When Pd3Cu2Sb [P2/m] is calculated with HSE06, the volume is 14.9 Å³/atom.

When Au6Pd2Ta [C2/m, #12] is calculated with r2SCAN, the volume is 16.9 Å³/atom.

We ran r2SCAN on Al4TeS5 [Imm2, #44] and found that its volume is 24.8 Å³/atom.

We ran r²SCAN+D3(BJ) on Mn2CaO8 [P-3m1, #164] and found that its volume is 14.3 Å³/atom.

We ran PBEsol on ZnHg2Cd2S5 [Cm, #8] and found that its volume is 23.8 Å³/atom.

We ran PBEsol on Pt2HfMgSb2 [I-42d, #122] and found that its volume is 20.9 Å³/atom.

When Ir5Co3Mo8 [Fmm2, #42] is calculated with PBEsol, the volume is 13.8 Å³/atom.

When K4Mg4As2BiSb [I4mm] is calculated with PET-OMat-S (machine-learned potential), the volume is 30.6 Å³/atom.

We ran MACE-MPA-0 (machine-learned potential) on Ni8Co2MnFe [P-31m, #162] and found that its volume is 11.2 Å³/atom.

When Al2GaIn2As5 [C2/m, #12] is calculated with PET-MAD-S 1.6 (machine-learned potential), the volume is 20.2 Å³/atom.

When Al6Ta5 [Cmmm, #65] is calculated with PET-OMAD-S (machine-learned potential), the volume is 16.2 Å³/atom.

We ran HSE06 on SrAu2SnS4 [I222] and found that its volume is 26.6 Å³/atom.

We ran rigid-ion Morse (force field) on ilmenite-type ZnGeO3 [R-3, #148] and found that its volume is 9.7 Å³/atom.

We ran PET-OMat-S (machine-learned potential) on Li2NiIn [F-43m] and found that its volume is 14.8 Å³/atom.

We ran r2SCAN on Cd4Mg2S2Te3Se [C2, #5] and found that its volume is 24.3 Å³/atom.

We ran PBEsol on Ni6CoHf2 [C2/m, #12] and found that its volume is 12.3 Å³/atom.